Crystal  Symmetry  Functional  Result
Rb3RhF6  C2/m  r2SCAN meta-GGA  average Bader volume per Rb atom 26.1 Å^3; average Bader volume per Rh atom 11.9 Å^3; average Bader volume per F atom 16.0 Å^3
Sr-Pd-Au-Al compound Sr2PdAu3Al4  P-4m2  r2SCAN meta-GGA  average Bader volume per Sr atom 18.5 Å^3; average Bader volume per Pd atom 26.6 Å^3; average Bader volume per Au atom 35.0 Å^3; average Bader volume per Al atom 10.1 Å^3
K3YbAt6  C2  r2SCAN+rVV10  average Bader volume per K atom 23.0 Å^3; average Bader volume per Yb atom 17.3 Å^3; average Bader volume per At atom 63.1 Å^3
Ti6Ir5Zn  C2/m  r2SCAN meta-GGA  average Bader volume per Ti atom 9.2 Å^3; average Bader volume per Ir atom 21.9 Å^3; average Bader volume per Zn atom 14.3 Å^3
BaGa2Po4  I422  r2SCAN+rVV10  average Bader volume per Ba atom 29.9 Å^3; average Bader volume per Ga atom 19.0 Å^3; average Bader volume per Po atom 46.9 Å^3
lanthanum silver copper sulfide La4AgCu6S10  P-1  r2SCAN meta-GGA  average Bader volume per Ag atom 17.8 Å^3; average Bader volume per La atom 20.5 Å^3; average Bader volume per Cu atom 12.6 Å^3; average Bader volume per S atom 23.7 Å^3
Ti-Fe-Co compound TiFe3Co4  Pmmm  r2SCAN meta-GGA  average Bader volume per Ti atom 9.3 Å^3; average Bader volume per Fe atom 11.3 Å^3; average Bader volume per Co atom 12.9 Å^3
La2Pd4GeAs3  P-4m2  r2SCAN meta-GGA  average Bader volume per La atom 21.7 Å^3; average Bader volume per Pd atom 19.0 Å^3; average Bader volume per Ge atom 17.4 Å^3; average Bader volume per As atom 19.7 Å^3
Y-Rh-Zn compound Y2RhZn6  P-3m1  r2SCAN meta-GGA  average Bader volume per Y atom 15.9 Å^3; average Bader volume per Rh atom 22.7 Å^3; average Bader volume per Zn atom 17.0 Å^3
Zr4Ir3  R-3m  r2SCAN meta-GGA  average Bader volume per Zr atom 14.3 Å^3; average Bader volume per Ir atom 26.7 Å^3
rubidium indium iodide Rb4InI5  I4  r2SCAN+rVV10  average Bader volume per Rb atom 30.5 Å^3; average Bader volume per In atom 35.5 Å^3; average Bader volume per I atom 61.5 Å^3
zirconium aluminum oxide Zr6AlO  R-3  r2SCAN meta-GGA  average Bader volume per Zr atom 20.5 Å^3; average Bader volume per Al atom 24.7 Å^3; average Bader volume per O atom 10.6 Å^3
RuGe  Pm-3m  r2SCAN meta-GGA  average Bader volume per Ru atom 15.2 Å^3; average Bader volume per Ge atom 12.1 Å^3
Sc8IrZn2  C2/m  r2SCAN meta-GGA  average Bader volume per Sc atom 14.7 Å^3; average Bader volume per Ir atom 42.8 Å^3; average Bader volume per Zn atom 35.2 Å^3
hafnium tin sulfide HfSnS3  P2_1/m  r2SCAN+rVV10  average Bader volume per Hf atom 12.5 Å^3; average Bader volume per Sn atom 22.7 Å^3; average Bader volume per S atom 28.1 Å^3
titanium tantalum boride TiTaB  Cmcm  r2SCAN meta-GGA  average Bader volume per Ti atom 9.5 Å^3; average Bader volume per Ta atom 19.1 Å^3; average Bader volume per B atom 10.8 Å^3
V-Fe-Rh compound VFe2Rh  P4/mmm  r2SCAN meta-GGA  average Bader volume per V atom 10.0 Å^3; average Bader volume per Fe atom 12.0 Å^3; average Bader volume per Rh atom 17.3 Å^3
copper magnesium manganese oxide CuMgMn3O8  C2/m  r2SCAN+U  average Bader volume per Cu atom 7.8 Å^3; average Bader volume per Mg atom 4.7 Å^3; average Bader volume per Mn atom 7.2 Å^3; average Bader volume per O atom 13.3 Å^3
LaUO2I2  P4mm  r2SCAN+rVV10  average Bader volume per La atom 19.8 Å^3; average Bader volume per U atom 20.9 Å^3; average Bader volume per O atom 12.8 Å^3; average Bader volume per I atom 43.6 Å^3
strontium silver gallium germanide Sr2AgGa4Ge3  P-4m2  r2SCAN meta-GGA  average Bader volume per Sr atom 19.7 Å^3; average Bader volume per Ag atom 23.8 Å^3; average Bader volume per Ga atom 19.8 Å^3; average Bader volume per Ge atom 24.9 Å^3
C8H10FeN4O6S2  P-1  r2SCAN+rVV10  average Bader volume per Fe atom 10.4 Å^3; average Bader volume per C atom 7.2 Å^3; average Bader volume per O atom 16.4 Å^3; average Bader volume per N atom 13.1 Å^3; average Bader volume per H atom 2.6 Å^3; average Bader volume per S atom 28.6 Å^3
NiRhIrPd  P4mm  r2SCAN meta-GGA  average Bader volume per Ni atom 10.1 Å^3; average Bader volume per Rh atom 13.6 Å^3; average Bader volume per Ir atom 15.0 Å^3; average Bader volume per Pd atom 14.8 Å^3
sodium iridium chloride Na3IrCl6  P2_1/c  r2SCAN meta-GGA  average Bader volume per Na atom 9.5 Å^3; average Bader volume per Ir atom 15.0 Å^3; average Bader volume per Cl atom 29.8 Å^3
manganese gold fluoride MnAu2F8  P-1  r2SCAN+U+rVV10  average Bader volume per Mn atom 7.5 Å^3; average Bader volume per Au atom 19.3 Å^3; average Bader volume per F atom 13.5 Å^3
strontium monosilicide  Cmcm  r2SCAN meta-GGA  average Bader volume per Sr atom 21.6 Å^3; average Bader volume per Si atom 34.1 Å^3
yttrium palladium oxide Y3PdO6  R-3  r2SCAN meta-GGA  average Bader volume per Y atom 12.9 Å^3; average Bader volume per Pd atom 13.7 Å^3; average Bader volume per O atom 14.8 Å^3
manganese platinum nitride Mn7PtN2  P4/mmm  r2SCAN meta-GGA  average Bader volume per Mn atom 12.0 Å^3; average Bader volume per Pt atom 22.9 Å^3; average Bader volume per N atom 9.7 Å^3
strontium magnesium nickel fluoride SrMg2NiF8  Cmmm  r2SCAN+U  average Bader volume per Sr atom 16.0 Å^3; average Bader volume per Mg atom 4.8 Å^3; average Bader volume per Ni atom 9.0 Å^3; average Bader volume per F atom 14.9 Å^3
Ca-Ag-Au-Bi compound Ca2AgAuBi2  Pm  r2SCAN+rVV10  average Bader volume per Ca atom 14.5 Å^3; average Bader volume per Ag atom 25.7 Å^3; average Bader volume per Au atom 29.8 Å^3; average Bader volume per Bi atom 39.0 Å^3
cesium manganese trichloride  R-3m  r2SCAN+U+rVV10  average Bader volume per Cs atom 36.4 Å^3; average Bader volume per Mn atom 11.0 Å^3; average Bader volume per Cl atom 30.0 Å^3
Ti-V-Rh compound Ti2VRh9  P4/mmm  r2SCAN meta-GGA  average Bader volume per Ti atom 8.9 Å^3; average Bader volume per V atom 9.1 Å^3; average Bader volume per Rh atom 15.4 Å^3
NaIBr3  P-1  r2SCAN+rVV10  average Bader volume per Na atom 10.4 Å^3; average Bader volume per I atom 37.9 Å^3; average Bader volume per Br atom 38.0 Å^3